Relaxed structures from a DFT study of interstitial O near the interface of Al2O3 on As-terminated In0.5Ga0.5As(001)

They can include metastable forms and reference structures, such as a clean host or a free molecule. Learned potentials proposed many of the starting structures, and made any amorphous part.

A periodic cell (Al58As56Ga24H4In24O82), relaxed in HSE06:
248
Lattice="11.849 0 0 0 11.7451 0 -0.5169 -0.4714 31.2563" pbc="T T T"
As 0.912 0.749 0.205
As 7.938 2.093 0.223
As 4.147 4.742 0.188
As 8.102 7.758 0.252
As 10.646 4.854 0.374
H 5.249 5.772 0.38
As 0.652 6.524 0.467
As 3.43 9.346 0.624
As 9.578 9.709 0.63
In 11.794 2.775 1.536
In 5.763 8.733 1.527
Ga 2.636 11.482 1.585
Ga 8.505 0.024 1.723
In 5.704 2.961 1.663
Ga 8.996 5.949 1.839
Ga 2.614 5.751 1.867
In 11.676 8.628 1.859
As 4.092 1.325 2.987
As 10.07 1.411 3.08
As 7.368 4.431 3.092
As 4.179 7.208 3.169
As 7.211 10.197 3.164
As 1.398 4.154 3.255
As 1.376 10.146 3.286
As 10.123 7.308 3.49
In 5.633 -0.063 4.617
Ga 2.831 2.768 4.631
Ga 8.674 2.85 4.559
In 11.567 11.641 4.634
In 5.703 5.731 4.684
In 11.706 5.667 4.75
Ga 2.794 8.655 4.664
Ga 8.599 8.771 4.714
As 1.392 1.353 6.069
As 7.287 1.385 6.055
As 10.01 4.26 6.135
As 4.125 10.166 6.131
As 9.975 10.212 6.136
As 4.159 4.212 6.153
As 1.446 7.186 6.159
As 7.268 7.247 6.152
Ga 2.773 -0.067 7.543
In 11.567 8.639 7.502
Ga 8.625 -0.066 7.579
In 11.655 2.811 7.578
Ga 2.779 5.692 7.609
Ga 8.666 5.773 7.603
In 5.748 2.781 7.65
In 5.71 8.718 7.65
As 1.066 10.45 8.823
As 9.943 1.451 9.022
As 4.155 1.289 9.111
As 1.405 4.251 9.076
As 7.284 4.331 9.095
As 4.135 7.171 9.068
As 10.06 7.201 9.093
As 7.336 10.181 9.086
O 1.69 9.618 10.233
In 11.489 0.042 10.535
Ga 2.784 2.787 10.545
Ga 8.655 2.88 10.537
In 5.762 -0.16 10.626
In 5.686 5.747 10.602
In 11.647 5.696 10.563
Ga 8.701 8.707 10.562
Ga 2.927 8.417 10.8
As 1.394 1.34 11.987
As 7.377 1.384 12.032
As 7.324 7.21 12.024
As 10.112 10.153 12.031
As 4.148 4.203 12.08
As 10.092 4.194 12.058
As 1.404 7.013 12.136
As 4.301 9.998 12.099
Ga 2.814 11.53 13.303
Ga 8.683 5.698 13.421
Ga 8.787 -0.052 13.488
In -0.137 8.636 13.488
In -0.143 2.757 13.605
In 5.814 2.806 13.577
Ga 2.698 5.548 13.592
In 5.839 8.598 13.694
As 4.141 1.222 14.797
As 1.45 10.217 14.833
As 10.003 7.144 14.872
As 7.464 10.26 14.947
As 4.045 7.066 14.971
As 7.332 4.399 15.067
As 10.151 1.315 15.153
As 1.383 4.171 15.215
Ga 2.875 8.822 16.288
Ga 8.833 8.761 16.349
In 5.637 -0.217 16.373
Ga 2.791 2.459 16.453
Ga 8.721 2.913 16.473
In 11.535 5.778 16.492
In 5.546 5.684 16.616
In -0.063 11.487 16.619
As 0.774 7.954 17.514
As 6.601 7.958 17.515
H 8.435 0.311 17.739
As 2.151 0.51 17.814
As 7.33 1.35 17.765
As 4.58 3.465 17.789
As 10.686 9.449 17.948
As 4.697 9.583 17.865
As 9.993 4.504 18.245
H 1.101 7.655 18.963
Al 3.012 3.952 19.448
O 9.609 -0.238 19.739
O 1.413 4.662 19.75
O 6.884 5.901 19.832
Al -0.16 3.744 19.863
Al 6.923 7.848 19.91
O 0.003 1.958 19.957
Al 8.639 5.714 19.973
Al 1.574 1.045 20.09
Al 7.477 1.743 20.19
O 6.948 9.62 20.191
O 4.534 0.362 20.312
O 8.78 7.487 20.398
Al 10.408 1.051 20.499
O 9.143 2.337 20.519
Al 8.338 10.675 20.513
O 3.828 5.17 20.555
Al 5.634 10.828 20.619
Al 4.514 1.979 20.735
O 2.746 2.498 20.666
O 6.117 2.799 20.704
O 7.134 0.169 20.948
Al 5.48 5.753 20.878
Al 2.137 5.844 21.04
O 5.458 7.518 21.088
O 1.126 -0.119 21.293
O 2.639 7.523 21.403
O 11.157 3.863 21.588
O 8.753 4.96 21.6
O 0.399 6.384 21.597
Al 9.841 8.251 21.658
O -0.308 8.884 21.848
O 9.139 9.88 21.874
Al 9.345 3.324 22.012
Al 4.145 8.325 22.005
O 4.736 10.042 22.008
O 10.501 0.744 22.278
O 6.25 5.129 22.403
Al 1.085 7.849 22.384
Al 0.64 10.396 22.371
O 4.429 2.66 22.484
Al 6.189 3.328 22.455
O 2.001 4.762 22.492
O 7.804 2.552 22.643
Al 0.204 4.982 22.626
Al 2.723 3.19 22.709
Al 7.932 5.893 22.914
O 9.269 7.172 22.981
O 1.928 9.396 23.026
Al 9.732 10.854 23.221
Al 11.424 1.849 23.322
O 1.247 2.432 23.29
Al 4.794 10.982 23.572
O 10.112 3.002 23.667
O 4.105 7.727 23.71
O 5.896 0.748 23.75
O 11.404 10.728 23.821
O 8.469 0.024 24.012
Al 7.475 1.486 24.013
O 3.542 0.518 24.106
O 1.242 7.292 24.08
O 7.086 7.039 24.238
O 6.126 3.154 24.306
O -0.397 5.17 24.31
Al 4.64 1.945 24.424
O 8.325 4.854 24.376
O 6.126 10.006 24.362
O 9.039 9.439 24.516
O 3.229 3.295 24.596
Al 8.799 7.717 24.617
Al 2.581 8.568 24.55
Al 5.387 7.183 24.779
O 3.763 9.972 24.84
Al 9.967 4.29 24.889
Al 7.704 10.45 24.949
O -0.011 1.4 24.992
Al 6.68 4.644 25.085
Al 1.541 2.393 25.187
O 5.106 5.477 25.25
Al 0.825 6.082 25.315
Al -0.123 -0.278 25.393
Al 3.024 -0.293 25.659
O 7.902 1.671 25.801
Al 3.596 4.609 25.791
O 2.482 5.903 25.933
O 9.578 6.983 25.947
O 1.36 10.744 25.929
Al 5.314 9.847 25.981
O 4.941 1.98 26.248
O 0.999 3.689 26.218
O 2.465 1.305 26.267
O 5.324 8.09 26.308
O 2.228 8.437 26.303
O 9.866 3.455 26.439
O 10.334 0.056 26.478
Al 9.524 1.673 26.6
O 7.102 10.254 26.584
Al 6.556 2.346 26.74
O 6.82 4.108 26.734
O 0.303 6.705 26.901
O 4.414 11.112 26.866
Al 10.594 7.552 27.228
O 11.148 9.252 27.253
Al 1.14 9.554 27.328
O 3.509 3.856 27.437
Al 3.502 2.037 27.52
Al 2.154 6.986 27.461
Al 1.117 3.66 27.956
Al 5.208 7.62 28.042
Al 10.631 10.826 27.978
O 3.837 6.53 28.24
Al 7.688 10.025 28.245
Al 9.696 3.715 28.295
Al 6.759 4.85 28.332
O 9.378 1.941 28.366
O 6.9 2.027 28.403
O 6.59 6.584 28.418
O 8.396 8.472 28.371
O 0.471 11.121 28.366
O 1.856 2.13 28.599
O 1.783 8.449 28.641
Al 4.753 11.223 28.628
O 11.361 4.108 28.657
O 8.465 4.918 28.744
O 1.69 5.29 28.687
O 9.049 11.123 28.696
O 10.339 6.761 28.814
O 4.707 9.16 28.774
O 4.456 1.34 28.883
Al 3.619 4.893 28.958
O 6.547 11.178 28.999
Al 8.438 6.866 29.084
Al 7.997 0.813 29.188
O 5.427 4.098 29.197
O 2.983 11.042 29.178
Al 1.555 0.46 29.334
Al -0.082 5.738 29.314
Al 3.062 9.28 29.571
Al 5.673 2.357 29.674
H 9.473 9.448 30.456

A periodic cell (Al58As56Ga24H4In24O82, charge -2), relaxed in HSE06:
248
Lattice="11.849 0 0 0 11.7451 0 -0.5169 -0.4714 31.2563" pbc="T T T"
As 0.919 0.729 0.19
As 7.959 2.077 0.225
As 4.152 4.688 0.174
As 8.123 7.747 0.244
As 10.653 4.804 0.372
H 5.26 5.711 0.372
As 0.659 6.481 0.487
As 3.456 9.319 0.616
As 9.607 9.687 0.64
In 11.806 2.735 1.567
In 5.781 8.709 1.563
Ga 2.644 11.453 1.573
In 5.727 2.908 1.7
Ga 8.533 -0.005 1.76
Ga 8.997 5.913 1.83
Ga 2.627 5.699 1.884
In 11.686 8.582 1.898
As 4.109 1.262 2.975
As 10.103 1.362 3.117
As 7.381 4.404 3.101
As 4.215 7.152 3.155
As 7.258 10.156 3.194
As 1.438 4.081 3.269
As 1.389 10.133 3.274
As 10.127 7.245 3.494
Ga 8.695 2.818 4.582
Ga 2.834 8.64 4.622
In 5.664 11.652 4.639
Ga 2.924 2.73 4.675
In 5.652 5.617 4.727
In 11.729 5.604 4.749
In 11.567 11.558 4.711
Ga 8.667 8.739 4.783
As 1.432 7.218 6.047
As 1.423 1.295 6.07
As 7.317 1.359 6.08
As 7.253 7.198 6.108
As 4.12 10.153 6.136
As 10.022 4.231 6.165
As 4.036 4.251 6.218
As 10.057 10.11 6.258
Ga 2.764 -0.099 7.617
Ga 8.671 -0.111 7.592
In 11.665 2.728 7.576
In 5.703 2.808 7.57
Ga 8.616 5.753 7.609
In 5.759 8.722 7.615
In -0.077 8.546 7.757
Ga 2.392 6.097 8.015
As 4.191 1.3 9.104
As 10.035 1.331 9.073
As 1.379 4.128 9.108
As 7.297 4.247 9.083
O 1.253 7.208 9.132
As 4.282 7.198 9.1
As 9.935 7.201 9.092
As 7.309 10.209 9.106
As 1.384 10.264 9.084
Ga 2.419 8.316 10.259
In -0.116 5.826 10.438
Ga 8.719 2.834 10.537
In 11.637 -0.086 10.574
Ga 2.79 2.742 10.552
In 5.743 5.702 10.612
Ga 8.637 8.698 10.56
In 5.689 11.553 10.671
As 4.046 9.954 11.918
As 7.349 1.389 12.018
As 10.103 4.272 12.001
As 10.075 10.151 12.049
As 1.387 1.371 12.055
As 4.11 4.239 12.083
As 7.278 7.235 12.065
As 1.328 7.12 12.182
Ga 2.831 -0.201 13.3
Ga 8.667 5.701 13.398
Ga 8.751 -0.029 13.477
In -0.196 2.834 13.574
In 5.786 2.827 13.553
Ga 2.677 5.647 13.577
In -0.211 8.67 13.574
In 5.669 8.697 13.555
As 4.129 1.247 14.816
As 9.945 7.136 14.914
As 1.436 10.259 14.866
As 7.394 10.254 14.89
As 4.024 7.122 15
As 10.139 1.343 15.138
As 7.31 4.415 15.063
As 1.367 4.216 15.2
Ga 8.768 8.786 16.329
Ga 2.837 8.855 16.329
In 5.632 -0.206 16.358
Ga 2.771 2.503 16.445
Ga 8.699 2.919 16.44
In 11.523 5.797 16.499
In -0.088 -0.219 16.622
In 5.541 5.714 16.6
As 0.723 7.989 17.542
As 6.574 7.984 17.54
H 8.438 0.321 17.73
As 2.125 0.562 17.826
As 7.33 1.357 17.755
As 4.572 3.484 17.804
As 10.629 9.486 17.937
As 4.694 9.625 17.909
As 9.987 4.512 18.26
H 1.022 7.678 18.996
Al 3.001 3.966 19.449
O 9.594 -0.216 19.763
O 1.407 4.679 19.765
O 6.891 5.905 19.847
Al -0.171 3.762 19.87
Al 6.925 7.852 19.918
O -0.003 1.975 19.986
Al 8.646 5.718 19.981
Al 1.572 1.066 20.105
Al 7.479 1.747 20.169
O 6.949 9.617 20.217
O 4.506 0.386 20.334
O 8.781 7.493 20.412
Al 10.403 1.068 20.513
O 9.137 2.348 20.537
Al 8.322 10.686 20.525
O 3.824 5.181 20.569
Al 5.6 10.825 20.568
Al 4.52 2.012 20.715
O 2.736 2.526 20.702
O 6.135 2.814 20.706
O 7.108 0.178 20.924
Al 5.482 5.755 20.883
Al 2.136 5.855 21.049
O 5.458 7.518 21.099
O 1.123 -0.102 21.309
O 2.636 7.536 21.407
O 11.156 3.875 21.604
O 8.755 4.97 21.615
O 0.398 6.397 21.609
Al 9.839 8.266 21.663
O -0.308 8.898 21.853
O 9.138 9.895 21.885
Al 9.344 3.335 22.027
Al 4.148 8.333 22.003
O 4.728 10.05 21.997
O 10.5 0.757 22.293
O 6.253 5.136 22.413
Al 1.086 7.864 22.387
Al 0.641 10.409 22.379
O 4.441 2.676 22.482
Al 6.198 3.333 22.457
O 2.004 4.777 22.504
Al 0.206 4.992 22.636
O 7.812 2.564 22.665
Al 2.726 3.196 22.682
Al 7.934 5.905 22.922
O 9.276 7.184 22.989
O 1.927 9.409 23.031
Al 9.736 10.874 23.224
Al 11.431 1.865 23.327
O 1.252 2.448 23.288
Al 4.8 10.993 23.558
O 10.118 3.013 23.683
O 4.107 7.734 23.709
O 5.9 0.756 23.759
O 11.404 10.735 23.829
O 8.469 0.035 24.019
Al 7.474 1.498 24.029
O 3.545 0.527 24.1
O 1.246 7.307 24.081
O 7.09 7.055 24.237
O 6.129 3.159 24.311
O -0.395 5.183 24.319
Al 4.643 1.956 24.424
O 8.327 4.867 24.387
O 6.13 10.012 24.353
O 9.044 9.448 24.522
O 3.237 3.301 24.594
Al 8.806 7.727 24.624
Al 2.587 8.579 24.552
Al 5.39 7.187 24.776
O 3.771 9.982 24.833
Al 9.971 4.302 24.906
Al 7.705 10.455 24.946
O 0.009 1.404 24.99
Al 6.683 4.644 25.093
Al 1.557 2.402 25.183
O 5.112 5.482 25.25
Al 0.83 6.098 25.315
Al -0.114 -0.269 25.399
Al 3.034 -0.284 25.655
O 7.902 1.677 25.815
Al 3.598 4.614 25.793
O 2.487 5.91 25.929
O 9.586 6.988 25.949
O 1.372 10.747 25.919
Al 5.318 9.852 25.975
O 1.009 3.694 26.214
O 2.476 1.312 26.265
O 4.947 1.99 26.251
O 5.326 8.095 26.301
O 2.243 8.443 26.305
O 10.343 0.072 26.481
O 9.869 3.463 26.454
Al 9.524 1.684 26.617
O 7.107 10.249 26.578
O 6.825 4.112 26.74
Al 6.557 2.35 26.761
O 0.308 6.726 26.887
O 4.425 11.121 26.857
Al 10.596 7.56 27.238
O 11.156 9.262 27.252
Al 1.151 9.561 27.328
O 3.51 3.863 27.439
Al 3.508 2.042 27.528
Al 2.153 6.986 27.47
Al 1.132 3.672 27.953
Al 5.211 7.625 28.038
Al 10.642 10.835 27.982
O 3.844 6.531 28.236
Al 7.702 10.02 28.24
Al 9.707 3.716 28.329
Al 6.77 4.865 28.335
O 8.427 8.47 28.348
O 0.486 11.132 28.348
O 9.386 1.944 28.379
O 6.906 2.027 28.418
O 6.598 6.597 28.407
O 1.866 2.137 28.594
O 1.789 8.456 28.64
Al 4.761 11.225 28.625
O -0.471 4.109 28.655
O 8.474 4.929 28.743
O 1.692 5.31 28.677
O 9.055 11.124 28.689
O 10.358 6.761 28.821
O 4.712 9.166 28.759
O 4.469 1.344 28.883
Al 3.632 4.895 28.968
O 6.555 11.169 28.989
Al 8.456 6.876 29.1
Al 7.999 0.807 29.208
O 5.44 4.106 29.188
O 2.992 11.045 29.165
Al 1.564 0.464 29.339
Al -0.077 5.729 29.349
Al 3.071 9.282 29.577
Al 5.678 2.366 29.701
H 9.523 9.43 30.471

A periodic cell (Al58As56Ga24H4In24O82, charge +1, net moment 1 μB), relaxed in HSE06:
248
Lattice="11.849 0 0 0 11.7451 0 -0.5169 -0.4714 31.2563" pbc="T T T"
As 0.905 0.758 0.213
As 7.934 2.092 0.208
As 4.138 4.725 0.171
As 8.136 7.735 0.258
As 10.641 4.863 0.357
H 5.221 5.777 0.358
As 0.64 6.534 0.405
As 9.574 9.715 0.615
As 3.963 9.936 0.632
In 11.783 2.801 1.534
In 5.731 2.997 1.642
Ga 8.514 0.038 1.712
In 5.949 8.631 1.671
Ga 2.598 11.696 1.727
Ga 2.572 5.723 1.81
In 11.662 8.623 1.831
Ga 9.028 5.951 1.86
As 4.141 1.418 3.056
As 10.071 1.431 3.069
As 7.383 4.455 3.085
As 4.118 7.239 3.096
As 1.396 10.137 3.24
As 7.28 10.238 3.228
As 1.391 4.175 3.256
As 10.145 7.33 3.5
Ga 8.686 2.872 4.569
In 5.72 5.789 4.644
In 11.591 11.667 4.609
In 5.653 -0.043 4.654
Ga 2.846 2.844 4.664
Ga 2.806 8.695 4.673
In 11.718 5.69 4.766
Ga 8.657 8.806 4.763
As 1.405 1.387 6.046
As 7.309 1.413 6.065
As 4.187 4.287 6.147
As 10.019 4.279 6.137
As 7.277 7.282 6.142
As 4.134 10.187 6.138
As 1.469 7.21 6.154
As 10.039 10.247 6.159
Ga 2.771 -0.029 7.535
In 11.606 8.652 7.536
Ga 8.653 -0.04 7.59
In 11.665 2.827 7.582
Ga 2.798 5.733 7.626
Ga 8.665 5.79 7.603
In 5.76 2.819 7.65
In 5.723 8.74 7.665
As 1.086 10.486 8.832
As 9.958 1.476 9.032
As 4.165 1.318 9.095
As 1.417 4.274 9.065
As 7.292 4.358 9.1
As 4.145 7.204 9.081
As 10.065 7.215 9.087
As 7.354 10.206 9.082
O 1.793 9.742 10.248
Ga 2.792 2.808 10.543
Ga 8.662 2.902 10.546
In 5.77 -0.138 10.624
In 11.496 0.06 10.552
In 11.652 5.709 10.564
In 5.692 5.77 10.615
Ga 8.711 8.725 10.567
Ga 2.944 8.455 10.818
As 1.408 1.359 11.986
As 7.382 1.402 12.032
As 7.337 7.228 12.025
As 10.118 10.166 12.036
As 4.153 4.22 12.079
As 10.101 4.211 12.061
As 1.406 7.041 12.123
As 4.33 10.018 12.113
Ga 2.826 -0.199 13.302
Ga 8.69 5.713 13.427
Ga 8.79 -0.037 13.494
In -0.133 8.648 13.5
In -0.134 2.771 13.608
In 5.817 2.821 13.582
Ga 2.701 5.572 13.585
In 5.859 8.612 13.708
As 4.145 1.236 14.799
As 1.46 10.232 14.831
As 10.008 7.156 14.88
As 4.053 7.08 14.967
As 7.476 10.273 14.958
As 7.335 4.412 15.066
As 10.158 1.327 15.15
As 1.39 4.191 15.208
Ga 2.881 8.832 16.288
In 5.639 -0.207 16.374
Ga 8.842 8.774 16.362
Ga 2.792 2.476 16.45
Ga 8.723 2.923 16.471
In 11.538 5.783 16.496
In -0.059 -0.248 16.618
In 5.545 5.691 16.618
As 0.783 7.96 17.508
As 6.605 7.962 17.517
H 8.438 0.317 17.728
As 2.155 0.523 17.811
As 7.332 1.356 17.755
As 4.577 3.47 17.792
As 4.705 9.591 17.867
As 10.7 9.458 17.956
As 9.993 4.497 18.24
H 1.124 7.661 18.953
Al 3 3.943 19.449
O 9.585 -0.261 19.735
O 1.399 4.646 19.756
O 6.871 5.887 19.834
Al -0.169 3.72 19.86
Al 6.909 7.83 19.914
O -0.008 1.931 19.959
Al 8.627 5.699 19.966
Al 1.566 1.022 20.093
Al 7.462 1.726 20.18
O 6.928 9.597 20.204
O 4.502 0.343 20.315
O 8.77 7.47 20.396
Al 10.391 1.026 20.49
O 9.13 2.315 20.512
Al 8.314 10.656 20.516
O 3.811 5.154 20.567
Al 5.605 10.804 20.605
Al 4.503 1.96 20.733
O 2.734 2.489 20.683
O 6.102 2.783 20.699
O 7.106 0.153 20.934
Al 5.466 5.734 20.88
Al 2.119 5.827 21.05
O 5.441 7.497 21.095
O 1.126 -0.146 21.297
O 2.617 7.503 21.424
O 11.145 3.836 21.586
O 8.742 4.938 21.591
O 0.381 6.365 21.613
Al 9.83 8.233 21.655
O -0.321 8.863 21.862
O 9.125 9.861 21.873
Al 9.331 3.302 22.002
Al 4.128 8.301 22.012
O 4.711 10.021 22.006
O 10.489 0.716 22.27
Al 6.179 3.307 22.449
O 6.24 5.108 22.405
Al 1.065 7.822 22.414
Al 0.635 10.372 22.374
O 4.422 2.632 22.488
O 1.983 4.737 22.498
O 7.79 2.53 22.635
Al 0.186 4.956 22.627
Al 2.706 3.16 22.676
Al 7.924 5.872 22.903
O 9.256 7.151 22.977
O 1.904 9.367 23.057
Al 9.728 10.841 23.21
Al 11.412 1.823 23.312
O 1.238 2.4 23.282
Al 4.777 10.956 23.566
O 10.096 2.97 23.657
O 4.087 7.707 23.721
O 5.884 0.72 23.753
O 11.397 10.718 23.823
O 8.457 -0.001 24.003
Al 7.465 1.46 24
O 3.527 0.491 24.105
O 1.223 7.259 24.118
O 7.076 7.012 24.242
O 6.116 3.131 24.307
O 11.436 5.14 24.313
Al 4.626 1.923 24.408
O 8.316 4.833 24.365
O 6.108 9.974 24.355
O 9.027 9.416 24.52
O 3.216 3.274 24.589
Al 8.788 7.696 24.61
Al 2.564 8.537 24.573
Al 5.379 7.166 24.776
Al 9.95 4.26 24.872
O 3.745 9.947 24.853
Al 7.687 10.426 24.935
O -0.028 1.395 24.997
Al 6.67 4.631 25.068
Al 1.534 2.385 25.17
O 5.097 5.46 25.246
Al 0.819 6.014 25.337
Al -0.129 -0.288 25.389
Al 3.007 -0.312 25.657
O 7.899 1.649 25.789
Al 3.591 4.588 25.775
O 2.489 5.893 25.947
O 9.567 6.965 25.943
Al 5.298 9.83 25.975
O 1.343 10.729 25.953
O 4.929 1.953 26.241
O 1.001 3.702 26.197
O 2.445 1.292 26.259
O 5.317 8.072 26.31
O 2.213 8.421 26.344
O 9.861 3.433 26.427
O 10.328 0.033 26.477
Al 9.521 1.651 26.581
O 7.083 10.25 26.576
Al 6.548 2.329 26.711
O 6.812 4.09 26.719
O 0.296 6.654 26.94
O 4.398 11.092 26.87
Al 10.587 7.533 27.211
O 11.142 9.225 27.266
O 3.505 3.834 27.426
Al 1.125 9.538 27.35
Al 3.498 2.018 27.499
Al 2.16 6.955 27.47
Al 1.114 3.644 27.94
Al 5.214 7.594 28.034
Al 10.611 10.804 27.972
Al 7.663 10.02 28.236
Al 9.691 3.697 28.27
Al 6.755 4.817 28.319
O 3.838 6.515 28.258
O 9.371 1.924 28.354
O 6.887 2.012 28.381
O 6.588 6.552 28.415
O 8.349 8.465 28.383
O 0.445 11.096 28.395
O 1.838 2.114 28.588
O 11.355 4.102 28.632
Al 4.744 11.225 28.621
O 8.459 4.893 28.736
O 1.699 5.266 28.678
O 1.768 8.417 28.693
O 9.031 11.108 28.692
O 10.306 6.755 28.797
O 4.699 9.125 28.781
O 4.435 1.326 28.882
Al 3.621 4.864 28.942
Al 8.418 6.845 29.048
O 6.528 11.173 28.998
Al 7.993 0.809 29.165
O 5.419 4.078 29.192
Al -0.084 5.748 29.234
O 2.962 11.021 29.163
Al 1.539 0.453 29.324
Al 3.064 9.264 29.538
Al 5.667 2.337 29.653
H 9.449 9.439 30.434

A periodic cell (Al58As56Ga24H4In24O82, charge -1, net moment 1 μB), relaxed in HSE06:
248
Lattice="11.849 0 0 0 11.7451 0 -0.5169 -0.4714 31.2563" pbc="T T T"
As 0.904 0.726 0.185
As 7.959 2.077 0.223
As 4.153 4.701 0.175
As 8.124 7.753 0.243
As 10.655 4.816 0.366
H 5.258 5.726 0.374
As 0.662 6.488 0.47
As 3.457 9.321 0.614
As 9.607 9.694 0.638
In 11.795 2.738 1.548
In 5.795 8.728 1.536
Ga 2.63 11.448 1.557
Ga 8.528 0.004 1.746
In 5.723 2.92 1.664
Ga 9.006 5.929 1.821
Ga 2.626 5.708 1.867
In 11.693 8.588 1.877
As 4.118 1.251 2.948
As 10.095 1.371 3.113
As 7.396 4.402 3.072
As 4.208 7.181 3.133
As 7.254 10.171 3.191
As 1.42 4.098 3.251
As 1.385 10.134 3.273
As 10.132 7.264 3.489
Ga 2.859 2.674 4.6
Ga 8.697 2.834 4.577
Ga 2.837 8.651 4.622
In 5.652 11.652 4.635
In 11.713 5.61 4.744
In 5.708 5.689 4.66
In 11.562 11.565 4.695
Ga 8.668 8.754 4.771
As 1.464 7.185 6.038
As 1.413 1.293 6.069
As 7.31 1.365 6.068
As 4.221 4.089 6.063
As 7.265 7.218 6.116
As 4.119 10.158 6.139
As 10.018 4.237 6.165
As 10.055 10.124 6.253
Ga 2.763 -0.095 7.611
Ga 8.677 -0.105 7.629
In 11.665 2.742 7.575
Ga 8.627 5.764 7.607
In 5.761 8.735 7.62
In 5.76 2.761 7.708
In -0.057 8.54 7.772
Ga 2.376 6.148 8.082
As 4.167 1.287 9.136
As 10.043 1.348 9.08
As 1.396 4.134 9.099
As 7.324 4.28 9.118
O 1.252 7.249 9.148
As 4.297 7.214 9.118
As 9.94 7.207 9.094
As 7.31 10.212 9.116
As 1.386 10.281 9.084
Ga 2.443 8.36 10.301
In -0.12 5.823 10.458
In 11.636 -0.079 10.588
Ga 2.786 2.758 10.583
Ga 8.732 2.837 10.567
In 5.74 5.715 10.648
Ga 8.645 8.702 10.577
In 5.698 11.55 10.698
As 4.049 9.955 11.93
As 7.352 1.395 12.03
As 10.113 4.275 12.018
As 1.382 1.378 12.065
As 4.113 4.244 12.099
As 7.287 7.244 12.079
As 10.078 10.156 12.055
As 1.333 7.125 12.182
Ga 2.827 -0.198 13.311
Ga 8.673 5.706 13.415
Ga 8.753 -0.026 13.493
In -0.194 2.835 13.599
In 5.79 2.831 13.574
Ga 2.674 5.654 13.592
In -0.21 8.671 13.584
In 5.672 8.697 13.577
As 4.129 1.247 14.818
As 9.948 7.142 14.923
As 1.433 10.261 14.868
As 7.392 10.26 14.898
As 4.024 7.124 15.004
As 10.135 1.345 15.149
As 7.313 4.419 15.071
As 1.367 4.225 15.207
Ga 8.765 8.79 16.338
Ga 2.837 8.86 16.332
In 5.628 -0.2 16.37
Ga 2.772 2.509 16.447
Ga 8.7 2.926 16.458
In 11.524 5.802 16.512
In -0.088 -0.217 16.631
In 5.537 5.716 16.608
As 0.726 7.993 17.544
As 6.573 7.986 17.538
H 8.434 0.323 17.732
As 2.13 0.564 17.822
As 7.327 1.36 17.761
As 4.574 3.488 17.796
As 10.629 9.489 17.942
As 4.69 9.624 17.906
As 9.987 4.509 18.259
H 1.03 7.691 18.997
Al 3.004 3.962 19.45
O 9.591 -0.221 19.757
O 1.407 4.672 19.762
O 6.886 5.903 19.842
Al -0.168 3.755 19.87
Al 6.922 7.85 19.919
O -0.003 1.968 19.981
Al 8.641 5.716 19.979
Al 1.571 1.06 20.104
Al 7.474 1.746 20.178
O 6.945 9.616 20.213
O 4.505 0.377 20.33
O 8.778 7.49 20.409
Al 10.4 1.062 20.509
O 9.136 2.345 20.531
Al 8.321 10.683 20.524
O 3.823 5.175 20.568
Al 5.603 10.823 20.579
Al 4.516 1.998 20.731
O 2.739 2.52 20.698
O 6.124 2.809 20.707
O 7.107 0.175 20.931
Al 5.48 5.752 20.883
Al 2.134 5.85 21.048
O 5.456 7.516 21.098
O 1.125 -0.109 21.304
O 2.634 7.53 21.407
O 11.154 3.869 21.601
O 8.752 4.966 21.61
O 0.395 6.392 21.606
Al 9.838 8.261 21.661
O -0.31 8.892 21.852
O 9.136 9.89 21.882
Al 9.342 3.331 22.022
Al 4.144 8.329 22.003
O 4.726 10.045 21.999
O 10.498 0.751 22.288
O 6.25 5.133 22.412
Al 1.082 7.857 22.388
Al 0.64 10.403 22.376
O 4.437 2.668 22.489
Al 6.194 3.331 22.458
O 2 4.771 22.503
Al 0.203 4.988 22.633
O 7.807 2.558 22.657
Al 2.722 3.192 22.686
Al 7.932 5.902 22.919
O 9.273 7.179 22.986
O 1.925 9.402 23.031
Al 9.736 10.869 23.221
Al 11.426 1.86 23.324
O 1.25 2.439 23.288
Al 4.797 10.987 23.56
O 10.112 3.007 23.678
O 4.104 7.73 23.71
O 5.898 0.751 23.757
O 11.404 10.733 23.825
O 8.468 0.029 24.016
Al 7.474 1.491 24.021
O 3.542 0.522 24.1
O 1.242 7.298 24.084
O 7.089 7.048 24.239
O 6.128 3.156 24.312
O -0.397 5.176 24.317
Al 4.64 1.951 24.421
O 8.326 4.863 24.382
O 6.127 10.006 24.354
O 9.043 9.443 24.523
O 3.232 3.298 24.594
Al 8.805 7.722 24.622
Al 2.584 8.573 24.55
Al 5.389 7.186 24.775
O 3.767 9.977 24.835
Al 9.967 4.297 24.898
Al 7.703 10.45 24.943
O -0.001 1.405 24.992
Al 6.681 4.645 25.087
Al 1.551 2.4 25.181
O 5.109 5.481 25.25
Al 0.829 6.084 25.316
Al -0.117 -0.271 25.394
Al 3.029 -0.288 25.653
O 7.904 1.674 25.808
Al 3.598 4.611 25.789
O 2.488 5.908 25.932
O 9.584 6.983 25.949
O 1.367 10.745 25.922
Al 5.315 9.85 25.974
O 4.944 1.983 26.248
O 1.007 3.694 26.214
O 2.47 1.308 26.264
O 5.325 8.093 26.303
O 2.237 8.44 26.304
O 9.868 3.46 26.447
O 10.34 0.064 26.479
Al 9.527 1.679 26.605
O 7.102 10.253 26.578
Al 6.557 2.349 26.747
O 6.823 4.111 26.736
O 0.308 6.711 26.898
O 4.419 11.116 26.86
Al 10.599 7.555 27.231
O 11.154 9.255 27.251
Al 1.146 9.558 27.325
O 3.513 3.858 27.436
Al 3.508 2.038 27.52
Al 2.158 6.987 27.462
Al 1.127 3.663 27.952
Al 5.212 7.623 28.037
Al 10.637 10.829 27.977
O 3.843 6.531 28.239
Al 7.695 10.023 28.238
Al 9.703 3.715 28.309
Al 6.767 4.858 28.331
O 9.383 1.942 28.371
O 6.904 2.027 28.408
O 6.597 6.591 28.411
O 8.412 8.473 28.358
O 0.48 11.125 28.352
O 1.862 2.132 28.595
O 1.787 8.452 28.639
Al 4.758 11.223 28.624
O 11.372 4.109 28.652
O 8.472 4.925 28.742
O 1.697 5.296 28.682
O 9.053 11.122 28.689
O 10.35 6.762 28.817
O 4.712 9.163 28.764
O 4.463 1.341 28.882
Al 3.627 4.893 28.958
O 6.552 11.174 28.992
Al 8.45 6.872 29.087
Al 8.001 0.81 29.192
O 5.437 4.103 29.192
O 2.989 11.042 29.172
Al 1.56 0.46 29.331
Al -0.074 5.735 29.322
Al 3.069 9.279 29.57
Al 5.677 2.361 29.683
H 9.505 9.445 30.465
